Calculated properties

Task: estimate the PBEsol ΔSCF on r2SCAN+rVV10 geometries result for a surface Ta atom (bonded to 5 N, and to F of the adsorbate; 0.6 Å below the adsorbate-free surface's top heavy atom; one of 4 alike) beside intact adsorbed MoF6 on bare cubic TaN(100), distorted (coverage 0.65 per nm²) (remark: its lab check passed, but had no case like this; the thin slab distorts; the surface is metastable, as it has a lower form; the slab is probably too thin, so it may be 0.4 eV off; at best metastable, as a reacted form is lower).
Answer: Ta 4f7/2 binding energy shift relative to the substrate peak 0.04 eV